Calculated properties

According to PBEsol, GaAl3Sb3As [R3m] has an elastic-constant Debye temperature T_D of 290.2 K.

At the AM05 level, K2RuO2Cl4 [I4/mmm] shows an E_f of -1.33 eV/atom.

At the PBEsol level, LaTaN2S [P4mm] shows an incompressibility of 113 GPa.

At the HISS level, Ca4Co [Pm-3m] shows a computed band gap E_g of 0.00 eV.

At the M06-SX level, Cd2HgZnSe3S [Pmm2] (biaxially strained by +2.4% in the (001) plane) shows a computed band gap E_g of 1.31 eV.

At the PBEsol level, AgHfPd [P4/nmm] shows an E_f of -0.40 eV/atom.

At the HSE12 level, Bi2Sb4As3Se3 [P-1] shows a volume of 26.1 Å3/atom.

According to r2SCAN, NiAs-type IrSn [P6_3/mmc] (biaxially strained by +1.5% in the (11-20) plane) has an a of 4.017 Å, a lattice parameter c of 5.714 Å, a density of 13.17 g cm⁻³, an average nearest-neighbor distance of 2.705 Å, a shortest Ir–neighbor distance in the first coordination shell of 2.705 Å and a maximum distance from Ir to its first-shell neighbors of 2.857 Å. In experiments on unstrained IrSn (NiAs type, P63/mmc), a = 3.99 Å.